Simulation summary

We ran r2SCAN ΔSCF on an In atom (with a share of the trapped electrons; neighbours O at 2.21, 2.25, 2.26 and 2.28 Å; nearest metal In at 2.83 Å; 1.59 Å from the defect) at an O vacancy holding one H (charge -1; as H on metal; the missing O was bonded to 3 In and 1 Ga; nearest metals In at 1.6 Å, In at 1.8 Å, In at 2.2 Å, Zn at 3.5 Å and Ga at 3.6 Å) in InGaZnO4 in the amorphous state (remark: not checked against measurements; a learned potential made the glass; metals trap two of the electrons, and in HSE06 such forms are almost never as stable as charge +1; without the cell's charged background, about 0.2 eV higher per unit of positive charge) and found that its core-level In 3d binding-energy shift (relative to its element's mean in the defect-free film) is -0.11 eV.